Computed values

PdAg<sub>8</sub>Au<sub>3</sub> in #10 by r²SCAN => volume per atom 17.1 Å3/atom
MnV<sub>2</sub>S<sub>4</sub> in #12 by r²SCAN => mean Mn spin magnetic moment including the spin polarization it induces 4.63 Bohr magnetons, mean V spin magnetic moment including the spin polarization it induces 1.82 Bohr magnetons
KPrPdO<sub>3</sub> in #12 by HSE (remark: 4f levels left out) => calculated bandgap 2.32 eV
TiFeIrGe in #216 by r²SCAN => largest magnetic moment from the spin density integrated over an atomic sphere 2.08 Bohr magnetons
IrPd<sub>4</sub>Pt<sub>15</sub> in #123, iridium-193 Mössbauer spectra by r²SCAN => iridium isomer shift referenced to metallic iridium -0.69 mm/s
SrCeBr<sub>6</sub> in #12 by r2SCAN+rVV10 => hole mass along the b-axis 2.6 mₑ, effective mass of holes along c* 2.9 mₑ, m<sub>h</sub>* along a 8.5 mₑ
(ClO<sub>2</sub>)SbF<sub>6</sub> in #13 by r2SCAN+rVV10 => bulk elastic modulus 20 GPa
Rb<sub>2</sub>TlSbCl<sub>6</sub> in #14 by r2SCAN+rVV10 => nearest-neighbour Sb–Cl distance 2.65 Å, nearest-neighbour Tl–Cl distance 3.06 Å, nearest-neighbour Rb–Cl distance 3.25 Å
InCmCl<sub>6</sub> in #5 by r2SCAN+rVV10 shifted to the HSE06 gap => refractive index along c* at a wavelength of 589 nm 1.81, refractive index along the a axis at 589 nm 1.85, refractive index along the b axis at 589 nm 1.85
TiRh<sub>2</sub>Pd in #123 by r²SCAN => calculated bandgap 0.00 eV
KCdAs in P4/nmm by r2SCAN+rVV10 shifted to the HSE06 gap => refractive index extrapolated to infinite wavelength 3.00, clamped-ion dielectric permittivity ε(∞) 8.97, n at 589 nm 3.40, Δn(λ → ∞) 0.227, double refraction for 589 nm light 0.104, absorption threshold for vertical transitions at α = 1 μm⁻¹ 0.96 eV
C<sub>8</sub>H<sub>8</sub>Br<sub>2</sub>CdN<sub>2</sub>S<sub>2</sub> in #2 by r2SCAN+rVV10 => energy spacing of the two uppermost valence bands 0.16 eV
Ag2PdF8 in P21/c by r²SCAN => m<sub>e</sub>* 3.10 mₑ
C6H18O8P2Zn in C2/c by r2SCAN+rVV10 => modulus of rigidity (G) 8.4 GPa, elastic modulus (E) 21.5 GPa, ν 0.29, ρ<sub>calc</sub> 1.81 g cm⁻³, bulk modulus under hydrostatic loading 11.3 GPa, universal anisotropy 10
Ca<sub>4</sub>P<sub>2</sub>Te in #227 by r2SCAN+rVV10 => electric field gradient V<sub>zz</sub> at Te 0.00 ×10²¹ V/m²
C<sub>26</sub>H<sub>26</sub>F<sub>2</sub>O<sub>2</sub>Ti in #5 by r2SCAN+rVV10 shifted to the HSE06 gap => absorption threshold for vertical transitions at α = 1 μm⁻¹ 3.83 eV, calculated energy difference ΔE (absorption onset minus band gap) 0.08 eV, absorption threshold for vertical transitions at α = 10 μm⁻¹ 5.05 eV, direct optical absorption coefficient α at λ = 589 nm 0.00 per μm, ideal solar cell efficiency η (thickness L = 0.5 μm, direct absorption) 0.2 %
NaAuPaTe3 in P21/m by r2SCAN+rVV10 => net magnetization 0.00 Bohr magnetons per atom
C6H9N5Pd in P-1 by r2SCAN+rVV10 shifted to the HSE06 gap => refractive index extrapolated to infinite wavelength 1.78, clamped-ion dielectric permittivity ε(∞) 3.16, n at 589 nm 1.81, Δn(λ → ∞) 0.340, double refraction for 589 nm light 0.365, ν<sub>d</sub> 35
VNiPt3 in C2/c by r²SCAN => magnitude of the spin contribution to the vanadium magnetic moment in the presence of SOC 1.05 Bohr magnetons, magnitude of the spin contribution to the nickel magnetic moment in the presence of SOC 0.61 Bohr magnetons
Mn4RhS8 in C2/m by r²SCAN => K/μ 1.49, longitudinal sound velocity 5.14 km s⁻¹, transverse wave speed c<sub>T</sub> 3.06 km s⁻¹, mean acoustic wave velocity 3.39 km s⁻¹, Debye characteristic temperature 388 K, minimum lattice thermal conductivity 0.93 W/m-K
Hg<sub>2</sub>Cd in #139 by r²SCAN => plasma energy ħω_p 7.73 eV, Fermi-surface rms average of v<sub>F</sub> 13.8 ×10⁵ m/s, ρλ 11.7 ×10⁻¹⁶ Ω m², min. plasma freq. 7.34 eV, largest intraband plasma frequency 8.45 eV, ρλ product along the best axis 9.82 ×10⁻¹⁶ Ω m²
BiAlS in #12 by r2SCAN+rVV10 => Bi 6s orbital occupancy per atom 1.8, occupied Bi 6s band center relative to the Fermi level -10.40 eV, Bi 6p orbital occupancy per atom 3.2, occupied Bi 6p band center relative to the Fermi level -2.01 eV, Al 3p orbital occupancy per atom 1.7, S 3p orbital occupancy per atom 4.7
Pt5Cu6Ag in Cmmm by r²SCAN => ε″ (interband, 3 eV) 12, ε″ (interband, 5 eV) 5.3
NiPdIn<sub>2</sub> in #225 by r²SCAN => wavelength of the reflectance dip 680 nm, reflectance R(λ<sub>dip</sub>) 37 %
buergerite (NaFe<sub>3</sub>Al<sub>6</sub>Si<sub>6</sub>O<sub>21</sub>(BO<sub>3</sub>)<sub>3</sub>F) by r2SCAN+U => electric field gradient V<sub>zz</sub> at Al 0.61 ×10²¹ V/m², η<sub>Q</sub>(Al) 0.82, unsigned quadrupole coupling constant (QCC) of Al 2.15 MHz, maximum aluminum nuclear quadrupole resonance (NQR) frequency 0.585 MHz, electric field gradient V<sub>zz</sub> at Si -1.62 ×10²¹ V/m², η<sub>Q</sub>(Si) 0.69
Nb<sub>2</sub>Rh<sub>2</sub>GaBi in #122 by r²SCAN => electric field gradient V<sub>zz</sub> at Nb -3.22 ×10²¹ V/m², η<sub>Q</sub>(Nb) 0.96, unsigned quadrupole coupling constant (QCC) of Nb 24.9 MHz, maximum niobium nuclear quadrupole resonance (NQR) frequency 3.82 MHz, electric field gradient V<sub>zz</sub> at Rh -7.22 ×10²¹ V/m², η<sub>Q</sub>(Rh) 0.95
Ba<sub>3</sub>(VO)<sub>2</sub>(PO<sub>4</sub>)<sub>4</sub> in #2 by r²SCAN => m<sub>e</sub>* 6.80 mₑ
La<sub>2</sub>RuAu in #10 by r²SCAN => average QTAIM atomic volume of La 22.0 Å³, average QTAIM atomic volume of Ru 26.0 Å³, average QTAIM atomic volume of Au 29.6 Å³
MnPtF<sub>6</sub> in #148 by r2SCAN+U => average QTAIM atomic volume of Mn 9.7 Å³, average QTAIM atomic volume of Pt 12.3 Å³, average QTAIM atomic volume of F 14.0 Å³
W2GaSi3 in P4mm by r²SCAN => DOS at E<sub>F</sub> 0.30 per eV per atom
Y6CoIn2 in Imm2 by r²SCAN => volume per atom 27.6 Å3/atom
NaInNpS4 in Imma by r2SCAN+rVV10 shifted to the HSE06 gap => refractive index along the a axis at 589 nm 2.35, refractive index along the b axis at 589 nm 2.52, n<sub>c</sub>(589 nm) 2.39